Relaxed structures from a DFT study of these cases:
- P in place of one Ti atom 0.2 Å below the TiN(100) surface
- P in place of one Ti atom 2.2 Å below the TiN(100) surface
- P in place of one Ti atom 4.2 Å below the TiN(100) surface

They can include metastable forms, forms that only their symmetry keeps from distorting, and reference structures, such as a clean host or a free molecule. Many lattices were held, and may come from another functional. Learned potentials proposed many of the starting structures, and made any amorphous part.

A slab (48 N, 1 P and 47 Ti atoms), relaxed in rev-vdW-DF2 with the first 32 atoms held:
96
Lattice="8.4645 0 0 0 8.4645 0 0 0 24.1" pbc="T T F"
N 0 0 5.5
Ti 2.116 0 5.5
N 4.232 0 5.5
Ti 6.348 0 5.5
Ti 0 2.116 5.5
N 2.116 2.116 5.5
Ti 4.232 2.116 5.5
N 6.348 2.116 5.5
N 0 4.232 5.5
Ti 2.116 4.232 5.5
N 4.232 4.232 5.5
Ti 6.348 4.232 5.5
Ti 0 6.348 5.5
N 2.116 6.348 5.5
Ti 4.232 6.348 5.5
N 6.348 6.348 5.5
Ti 0 0 7.616
N 2.116 0 7.616
Ti 4.232 0 7.616
N 6.348 0 7.616
N 0 2.116 7.616
Ti 2.116 2.116 7.616
N 4.232 2.116 7.616
Ti 6.348 2.116 7.616
Ti 0 4.232 7.616
N 2.116 4.232 7.616
Ti 4.232 4.232 7.616
N 6.348 4.232 7.616
N 0 6.348 7.616
Ti 2.116 6.348 7.616
N 4.232 6.348 7.616
Ti 6.348 6.348 7.616
Ti 6.346 0.003 9.724
Ti -0.001 2.114 9.724
N 2.118 2.114 9.741
Ti 4.235 2.114 9.724
N 6.348 2.118 9.739
N 0 4.232 9.735
Ti 2.118 4.233 9.724
N 4.234 4.233 9.741
Ti 6.349 4.231 9.727
Ti 0.001 6.348 9.727
N 2.114 6.348 9.739
Ti 4.229 6.35 9.724
N 6.347 6.35 9.704
Ti 2.118 8.462 9.724
N 4.234 8.463 9.741
N 8.464 8.463 9.741
N 0 2.112 11.812
N 4.237 2.115 11.818
N 2.12 4.232 11.812
N 6.353 4.238 11.826
N 4.233 6.348 11.826
Ti 6.359 6.337 11.794
N 8.459 6.343 11.826
N 2.117 8.459 11.818
N 6.349 8.463 11.826
Ti 0 0.003 11.872
Ti 4.233 -0.001 11.875
Ti 2.123 2.109 11.878
Ti 6.346 2.127 11.872
Ti 0.007 4.225 11.859
Ti 4.229 4.232 11.872
Ti 2.105 6.351 11.872
Ti 4.248 2.128 13.926
Ti 8.46 2.109 13.903
Ti 2.123 4.237 13.902
Ti 6.364 4.32 13.948
Ti 4.315 6.348 13.948
Ti 8.377 6.333 13.948
N 6.344 6.352 13.907
Ti 2.104 8.448 13.925
Ti 6.348 8.381 13.948
N 2.126 2.106 13.97
N 6.351 2.13 13.976
N 0.015 4.217 13.963
N 4.242 4.243 13.972
N 2.102 6.345 13.976
N 4.236 8.461 13.977
N 8.454 8.454 13.972
Ti 8.404 0.054 15.943
Ti 2.166 2.066 15.937
Ti 6.315 2.121 15.941
Ti 4.178 4.293 15.943
Ti 2.111 6.382 15.941
Ti 4.271 8.426 15.946
N 6.35 0.139 16.042
Ti 0.14 4.092 15.96
N 4.093 6.346 16.042
N 0.016 2.079 16.116
N 4.268 2.127 16.117
N 2.153 4.216 16.116
N 6.388 4.339 16.099
N 8.358 6.309 16.099
N 2.105 8.429 16.117
P 7.131 5.566 17.118

A slab (48 N, 1 P and 47 Ti atoms), relaxed in rev-vdW-DF2 with the first 32 atoms held:
96
Lattice="8.4645 0 0 0 8.4645 0 0 0 24.1" pbc="T T F"
N 0 0 5.5
Ti 2.116 0 5.5
N 4.232 0 5.5
Ti 6.348 0 5.5
Ti 0 2.116 5.5
N 2.116 2.116 5.5
Ti 4.232 2.116 5.5
N 6.348 2.116 5.5
N 0 4.232 5.5
Ti 2.116 4.232 5.5
N 4.232 4.232 5.5
Ti 6.348 4.232 5.5
Ti 0 6.348 5.5
N 2.116 6.348 5.5
Ti 4.232 6.348 5.5
N 6.348 6.348 5.5
Ti 0 0 7.616
N 2.116 0 7.616
Ti 4.232 0 7.616
N 6.348 0 7.616
N 0 2.116 7.616
Ti 2.116 2.116 7.616
N 4.232 2.116 7.616
Ti 6.348 2.116 7.616
Ti 0 4.232 7.616
N 2.116 4.232 7.616
Ti 4.232 4.232 7.616
N 6.348 4.232 7.616
N 0 6.348 7.616
Ti 2.116 6.348 7.616
N 4.232 6.348 7.616
Ti 6.348 6.348 7.616
N 0 0.001 9.74
Ti 2.115 -0.001 9.722
N 4.233 0.001 9.727
Ti 6.349 0.003 9.723
N 2.117 2.117 9.727
Ti 4.234 2.118 9.689
N 6.347 2.117 9.737
Ti 8.462 2.117 9.733
N 0 4.23 9.742
Ti 2.12 4.233 9.723
N 4.233 4.231 9.737
Ti 6.345 4.229 9.725
N 2.117 6.348 9.74
Ti 4.234 6.346 9.733
N 6.346 6.349 9.742
Ti 8.462 6.346 9.727
Ti 4.234 0.009 11.813
N 6.351 0 11.821
N 0.005 2.115 11.827
Ti 2.125 2.118 11.813
N 4.228 2.112 11.811
N 2.116 4.235 11.821
N 6.351 4.235 11.821
N 8.463 6.347 11.813
N 4.231 6.353 11.827
N 2.114 8.463 11.821
Ti 0 0.01 11.866
Ti 6.346 2.119 11.863
Ti 0.001 4.219 11.873
Ti 4.235 4.23 11.863
Ti 2.126 6.348 11.866
Ti 6.335 6.35 11.873
Ti 0.028 2.105 13.934
Ti 6.349 4.233 13.915
Ti 2.114 4.264 13.919
Ti 0 6.349 13.913
Ti 4.221 6.377 13.934
Ti 2.08 8.429 13.922
Ti 6.38 8.462 13.919
N 4.223 0.159 13.985
N 2.275 2.107 13.985
N 6.326 2.113 13.974
N 0 4.227 13.97
N 4.229 4.211 13.974
N 2.114 6.346 13.969
N 6.343 6.349 13.97
N 8.462 8.463 13.969
P 4.105 1.989 14.166
N 4.216 2.1 15.885
Ti 6.439 2.116 15.937
Ti 8.458 4.243 15.945
Ti 4.232 4.323 15.937
Ti 6.359 6.342 15.945
Ti 2.014 2.116 15.981
Ti 2.093 6.342 15.954
Ti 4.232 8.362 15.981
Ti 8.458 8.442 15.954
N 2.117 0.002 16.144
N 6.336 0.004 16.134
N 8.458 2.112 16.143
N 2.12 4.22 16.134
N 6.335 4.219 16.124
N 4.228 6.342 16.143
N 8.459 6.343 16.129

A slab (48 N, 1 P and 47 Ti atoms), relaxed in rev-vdW-DF2 with the first 32 atoms held:
96
Lattice="8.4645 0 0 0 8.4645 0 0 0 24.1" pbc="T T F"
N 0 0 5.5
Ti 2.116 0 5.5
N 4.232 0 5.5
Ti 6.348 0 5.5
Ti 0 2.116 5.5
N 2.116 2.116 5.5
Ti 4.232 2.116 5.5
N 6.348 2.116 5.5
N 0 4.232 5.5
Ti 2.116 4.232 5.5
N 4.232 4.232 5.5
Ti 6.348 4.232 5.5
Ti 0 6.348 5.5
N 2.116 6.348 5.5
Ti 4.232 6.348 5.5
N 6.348 6.348 5.5
Ti 0 0 7.616
N 2.116 0 7.616
Ti 4.232 0 7.616
N 6.348 0 7.616
N 0 2.116 7.616
Ti 2.116 2.116 7.616
N 4.232 2.116 7.616
Ti 6.348 2.116 7.616
Ti 0 4.232 7.616
N 2.116 4.232 7.616
Ti 4.232 4.232 7.616
N 6.348 4.232 7.616
N 0 6.348 7.616
Ti 2.116 6.348 7.616
N 4.232 6.348 7.616
Ti 6.348 6.348 7.616
N 0.001 0 9.736
Ti 2.12 0.004 9.714
N 4.233 0 9.728
Ti 6.346 0.01 9.717
N 2.117 2.117 9.728
Ti 4.232 2.116 9.685
N 6.343 2.118 9.741
Ti 8.461 2.119 9.724
N 0.001 4.234 9.738
Ti 2.126 4.23 9.717
N 4.234 4.226 9.741
Ti 6.34 4.224 9.721
N 2.116 6.349 9.736
Ti 4.235 6.345 9.724
N 6.35 6.349 9.738
Ti 8.463 6.347 9.72
N 2.119 0.003 11.815
N 6.354 0.005 11.816
N 0.006 2.119 11.814
Ti 2.059 2.122 11.809
N 2.121 4.238 11.816
N 6.353 4.237 11.816
N 0.002 6.35 11.812
N 4.235 6.355 11.814
Ti 4.238 8.408 11.808
Ti 0.004 0.006 11.856
Ti 6.416 2.121 11.861
Ti 0.005 4.23 11.864
Ti 4.237 4.3 11.862
Ti 2.122 6.352 11.856
Ti 6.346 6.353 11.864
N 4.222 2.106 11.994
P 4.116 2 13.78
Ti 6.391 0.002 13.921
Ti 0.031 2.112 13.91
Ti 6.361 4.246 13.917
Ti 2.118 4.275 13.921
Ti 0.008 6.356 13.917
Ti 4.228 6.379 13.91
Ti 2.087 8.436 13.926
N 0.006 0.009 13.964
N 4.232 0.172 13.96
N 2.288 2.116 13.96
N 6.332 2.121 13.964
N 0.008 4.231 13.967
N 4.236 4.216 13.964
N 2.125 6.355 13.964
N 6.347 6.357 13.967
Ti 0.005 0.011 15.949
Ti 6.371 2.125 15.933
Ti 0.005 4.23 15.941
Ti 4.241 4.255 15.933
Ti 2.127 6.353 15.949
Ti 6.345 6.354 15.941
Ti 4.24 0.001 15.972
Ti 2.116 2.124 15.972
N 2.123 0.007 16.128
N 6.353 0.008 16.117
N 0.008 2.122 16.115
N 4.228 2.112 16.077
N 2.124 4.237 16.117
N 6.352 4.236 16.107
N 0.005 6.353 16.116
N 4.238 6.357 16.115

A slab (48 N, 1 P and 47 Ti atoms), relaxed in rev-vdW-DF2 with the first 32 atoms held:
96
Lattice="8.4645 0 0 0 8.4645 0 0 0 24.1" pbc="T T F"
N 0 0 5.5
Ti 2.116 0 5.5
N 4.232 0 5.5
Ti 6.348 0 5.5
Ti 0 2.116 5.5
N 2.116 2.116 5.5
Ti 4.232 2.116 5.5
N 6.348 2.116 5.5
N 0 4.232 5.5
Ti 2.116 4.232 5.5
N 4.232 4.232 5.5
Ti 6.348 4.232 5.5
Ti 0 6.348 5.5
N 2.116 6.348 5.5
Ti 4.232 6.348 5.5
N 6.348 6.348 5.5
Ti 0 0 7.616
N 2.116 0 7.616
Ti 4.232 0 7.616
N 6.348 0 7.616
N 0 2.116 7.616
Ti 2.116 2.116 7.616
N 4.232 2.116 7.616
Ti 6.348 2.116 7.616
Ti 0 4.232 7.616
N 2.116 4.232 7.616
Ti 4.232 4.232 7.616
N 6.348 4.232 7.616
N 0 6.348 7.616
Ti 2.116 6.348 7.616
N 4.232 6.348 7.616
Ti 6.348 6.348 7.616
N 0.005 0.005 9.74
N 4.237 0.005 9.739
Ti 6.353 0.001 9.725
Ti 2.122 0.075 9.73
Ti 0.004 2.12 9.714
N 2.119 2.124 9.745
Ti 4.233 2.121 9.725
N 6.351 2.119 9.738
N 0.004 4.236 9.74
Ti 2.124 4.169 9.673
N 4.237 4.237 9.74
Ti 6.352 4.236 9.714
Ti 4.307 6.355 9.73
N 6.356 6.351 9.745
Ti 8.401 6.356 9.673
N 2.109 6.341 9.877
P 1.964 6.197 11.622
N 0.007 2.126 11.818
N 4.229 2.129 11.817
N 6.358 4.239 11.818
N 2.113 4.419 11.813
N 0.186 6.345 11.813
N 4.228 6.354 11.819
N 2.122 8.46 11.819
N 6.362 8.461 11.817
Ti 4.235 0.002 11.863
Ti 0.017 0.054 11.867
Ti 2.12 2.142 11.877
Ti 6.348 2.116 11.871
Ti 4.286 4.249 11.867
Ti 8.426 4.193 11.874
Ti 6.375 6.352 11.878
Ti 2.125 0.022 13.919
Ti 0.033 2.127 13.922
Ti 4.211 2.128 13.909
Ti 6.359 4.265 13.922
Ti 4.255 6.358 13.919
Ti 6.361 8.443 13.909
N 0.01 0.012 13.974
N 4.243 0.011 13.969
N 2.123 2.128 13.959
N 6.354 2.122 13.976
N 0.005 4.237 13.981
Ti 2.124 4.234 13.968
N 4.245 4.242 13.974
Ti 0.002 6.356 13.968
N 2.125 6.357 14.031
N 6.361 6.355 13.959
Ti 4.24 0.008 15.945
Ti 2.127 2.127 15.944
Ti 6.353 2.121 15.94
Ti 6.36 6.359 15.944
Ti 0.009 0.01 15.951
Ti 0.005 4.237 15.959
Ti 4.243 4.241 15.951
Ti 2.123 6.355 16.011
N 6.354 0.009 16.112
N 0.006 2.122 16.119
N 4.241 2.122 16.112
N 2.127 4.249 16.136
N 6.354 4.239 16.119
N 0.017 6.359 16.136
N 4.231 6.358 16.117
N 2.126 8.463 16.117
